{"compound": "La6Ru2Ga", "space_group": "C2/m", "method": "DFT-r2SCAN", "atomic volume [Å³ per atom]": 28.2}
{"compound": "TlMnPaSe4", "space_group": "P21/m", "method": "r2SCAN+rVV10", "atomic volume [Å³ per atom]": 27.0}
{"compound": "BeBrF", "space_group": "P21/c", "method": "r2SCAN+rVV10", "atomic volume [Å³ per atom]": 18.9}
{"compound": "NaLiRuO3", "space_group": "C2/m", "method": "DFT-r2SCAN", "atomic volume [Å³ per atom]": 10.2}
{"compound": "Hf6AuBi2", "space_group": "P-62m", "method": "DFT-r2SCAN", "atomic volume [Å³ per atom]": 22.2}
{"compound": "Cs2GeW3O12", "space_group": "C2", "method": "DFT-r2SCAN", "atomic volume [Å³ per atom]": 14.7}
{"compound": "ZrCoSi", "space_group": "Pnma", "method": "DFT-r2SCAN", "atomic volume [Å³ per atom]": 14.8}
{"compound": "Ca28Al11", "space_group": "Imm2", "method": "DFT-r2SCAN", "atomic volume [Å³ per atom]": 32.5}
{"compound": "Ba3NiGe2O8", "space_group": "P-3m1", "method": "r2SCAN+U", "atomic volume [Å³ per atom]": 14.9}
{"compound": "Li2AgPuCl8", "space_group": "P-1", "method": "r2SCAN+U", "atomic volume [Å³ per atom]": 25.4}
{"compound": "NiAuZn", "space_group": "Cm", "method": "DFT-r2SCAN", "atomic volume [Å³ per atom]": 13.7}
{"compound": "Tl4Pu3ZrS8", "space_group": "R-3m", "method": "r2SCAN+rVV10", "atomic volume [Å³ per atom]": 25.9}